single gas-phase pair of neutral Na and Sb atoms, lowest electronic state found, head-on collision, vs. center-of-mass energy by scalar-relativistic r2SCAN (remark: not checked against measurements) -> turning-point distance for a collision energy of 1 eV 2.129 Å, turning-point distance for a collision energy of 3 eV 1.930 Å, turning-point distance for a collision energy of 10 eV 1.597 Å, turning-point distance for a collision energy of 30 eV 1.281 Å, turning-point distance for a collision energy of 100 eV 0.996 Å, turning-point distance for a collision energy of 300 eV 0.756 Å
single gas-phase pair of neutral As and Rb atoms, lowest electronic state found, head-on collision, vs. center-of-mass energy by scalar-relativistic ωB97M-V (remark: not checked against measurements) -> turning-point distance for a collision energy of 1 eV 2.257 Å, turning-point distance for a collision energy of 3 eV 2.009 Å, turning-point distance for a collision energy of 10 eV 1.699 Å, turning-point distance for a collision energy of 30 eV 1.417 Å, turning-point distance for a collision energy of 100 eV 1.111 Å, turning-point distance for a collision energy of 300 eV 0.844 Å
single gas-phase pair of neutral Kr and Nb atoms, lowest electronic state found, head-on collision, vs. center-of-mass energy by scalar-relativistic ωB97M-V (remark: not checked against measurements) -> turning-point distance for a collision energy of 1000 eV 0.637 Å, turning-point distance for a collision energy of 3000 eV 0.4577 Å
single gas-phase pair of neutral He and Mo atoms, lowest electronic state found, head-on collision, vs. center-of-mass energy by scalar-relativistic PBE0 (remark: not checked against measurements) -> turning-point distance for a collision energy of 1 eV 1.830 Å, turning-point distance for a collision energy of 3 eV 1.494 Å, turning-point distance for a collision energy of 10 eV 1.163 Å, turning-point distance for a collision energy of 30 eV 0.901 Å, turning-point distance for a collision energy of 100 eV 0.638 Å, turning-point distance for a collision energy of 300 eV 0.4432 Å
an isolated pair of neutral Cl and Te atoms, lowest electronic state found, head-on collision, by centre-of-mass energy by scalar-relativistic CCSD(T) (remark: not checked against measurements) -> turning-point distance for a collision energy of 1000 eV 0.590 Å
single gas-phase pair of neutral O and Au atoms, lowest electronic state found, head-on collision, vs. center-of-mass energy by scalar-relativistic MP2 (remark: not checked against measurements) -> turning-point distance for a collision energy of 1000 eV 0.4941 Å, turning-point distance for a collision energy of 3000 eV 0.3338 Å
single gas-phase pair of neutral Se and Cd atoms, lowest electronic state found, head-on collision, vs. center-of-mass energy by scalar-relativistic LDA (remark: not checked against measurements) -> turning-point distance for a collision energy of 1000 eV 0.652 Å, turning-point distance for a collision energy of 3000 eV 0.4652 Å
single gas-phase pair of neutral Cr and Cu atoms, lowest electronic state found, head-on collision, vs. center-of-mass energy by scalar-relativistic Hartree-Fock (remark: not checked against measurements) -> turning-point distance for a collision energy of 1 eV 2.093 Å, turning-point distance for a collision energy of 3 eV 1.832 Å, turning-point distance for a collision energy of 10 eV 1.520 Å, turning-point distance for a collision energy of 30 eV 1.230 Å, turning-point distance for a collision energy of 100 eV 0.949 Å, turning-point distance for a collision energy of 300 eV 0.720 Å